First-principles data

r2SCAN gives an In atom (bonded to 6 O; 3.49 Å from the defect) at an O vacancy holding two H (charge +2; as one H on metal and a hydroxyl; the missing O was bonded to 3 Zn; nearest metals Zn at 1.8 Å, Zn at 2.2 Å, Zn at 2.5 Å, Zn at 3.2 Å and In at 3.7 Å) in a-InGaZnO4 cooled at a rate of 270 × 10¹² K/s (remark: not checked against measurements; a learned potential made the glass; without the cell's charged background, about 0.2 eV higher per unit of positive charge; with the core hole its sign may differ) an initial-state ΔBE(In 1s) vs. the In mean in the defect-free film of -0.02 eV and an initial-state In 1s core-level shift (CLS) from the same atom's binding energy in the pristine structure of 0.17 eV.